First-principles data

Within rev-vdW-DF2, the band of the Si-O stretch of OH bonded to Si (one mode per cell) at the reacting site after the step O-H* + SiMe3Cl → O-SiMe2Cl* + CH4 on amorphous SiO2 with 4.1 OH per nm² (1.5 nm² cell) (remark: one small patch, and a learned potential made the glass; the product may have lower forms) is found to have a mean bond length ⟨r⟩ of the stretching bonds of 1.644 angstrom.